Calculated properties

Crystal, Symmetry, System, Functional, Remark, Result
w-Zn0.67Mg0.33O with 4.17% Zr and 4.17% compensating vacancies on the cation sublattice, -, "no applied stress, one SQS realization with cell contents Zn28Mg16Zr2O48", r2SCAN+rVV10, -, mean qB(Zn) 1.28 e; mean qB(Mg) 1.74 e; mean qB(Zr) 2.57 e; mean qB(O) -1.43 e
clean m-HfO2(-111), -, "N atom (in C6H18HfN3; bonded to 2 C and Hf, and to Hf of the surface; one of 2 alike) of the adsorbed product of the step Hf(NMe2)4 → Hf(NMe2)3* + NMe2*, coverage = 0.76/nm2", HSE06 ΔSCF on r2SCAN+rVV10 geometries, not checked against measurements; the product may have lower forms, N 1s binding energy shift relative to N bonded to 2 C and one Hf in gas-phase TDMAH 0.35 eV
gaseous SnCl(py), -, name: chloro(pyridine)tin, ωB97M-V//ωB97X-D3(BJ), not checked against measurements, adiabatic ionization potential 5.72 eV
HfZrO4, Pc, "F on O's site next to interstitial H, polar orthorhombic phase, Hf and Zr in alternate (001) planes, charge +1, spin 1/2, on the O site with 1 Hf and 2 Zr at a mean 2.11 Å, about C1 symmetry, nucleus: Hf with 7 O at 2.05 to 2.24 Å, 3.4 Å from the atom with the most spin", DD-PBE0 on HSE06 geometries, hardly checked against measurements for such a metal; this charge is never the stable one; the isotropic part lacks core polarization, ¹⁷⁷Hf Fermi contact hyperfine interaction 26.7 MHz; axial part (A∥ − A_iso)/2 of the ¹⁷⁷Hf hyperfine tensor -0.85 MHz